[rev-vdW-DF2] dissociation of adsorbed Ta(CH3O)3 into adsorbed Ta(CH3O)2 and CH3O on the Al-terminated Al3Ta(110) surface: d(Ta–O) at the transition state for the bond being cleaved = 3.14 Å, absolute value of the transition-state imaginary frequency, frozen slab = 144 1/cm, net QTAIM charge on the adsorbate in the transition state = -2.00 e, ZPE correction to the forward barrier = -0.04 eV
[rev-vdW-DF2] Ta(CH3O)(NH3)* → Ta(NH3)* + CH3O* on the N-terminated ε-TaN(10-11) surface: d(Ta–O) at the transition state for the bond being cleaved = 3.35 Å, absolute value of the transition-state imaginary frequency, frozen slab = 77 1/cm, net QTAIM charge on the adsorbate in the transition state = 0.44 e, ZPE correction to the forward barrier = -0.04 eV